DFT results

HSE12 predicts that Ga substituting for Sn in a sheet of InSnTe (1 in 8) has a theoretical largest gap near EF of 0.785 eV and a theoretical ε(lowest unoccupied) − ε(highest occupied) of 0.000 eV. HSE06 predicts that N_{i}× in tetragonal YRh5SnP2 (space group P4/mmm) (36-atom cell) has a near-Fermi-level density of states (DOS, window half-width ≈ 0.4 eV) of 0.265 states/eV per atom. rVV10 gives trigonal BiSb2Te3 (space group P-3m1) a theoretical ε(lowest unoccupied) − ε(highest occupied) of 0.000 eV. r2SCAN+rVV10 predicts that orthorhombic Ti2NbCo3 (space group Imma) has a near-Fermi-level density of states (DOS, window half-width ≈ 0.4 eV) of 0.722 states/eV per atom. PBEsol gives V_{Pt}× (4-fold site) in tetragonal La2Pt3AgGe4 (space group P-4m2) (30-atom cell) a near-Fermi-level density of states (DOS, window half-width ≈ 0.4 eV) of 0.443 states/eV per atom. PBEsol gives a (100) thin film of Pd7Ni5 (about 11 Å thick, with Cu for the outermost Ni) a near-Fermi-level density of states (DOS, window half-width ≈ 0.2 eV) of 1.526 states/eV per atom, a spin polarization near the Fermi level of -65.90 % and a maximum spin magnetic moment on a single atom of 0.862 μB. PET-OMAD-S (machine-learned potential) gives trigonal In5AlN4P2 (space group P3m1) a GH of 32.99 GPa, an aggregate Young's modulus Y (VRH) of 89.36 GPa, a single-crystal elastic constant C11 of 138.1 GPa, a single-crystal elastic constant C12 of 79.91 GPa, a single-crystal elastic constant C13 of 73.80 GPa and a single-crystal elastic constant C33 of 198.8 GPa. r2SCAN gives Co_{Ir} in tetragonal Ba3Ir4Ge4 (space group I-42m) (1 in 12) a substitution energy E_sub of 1.07 eV.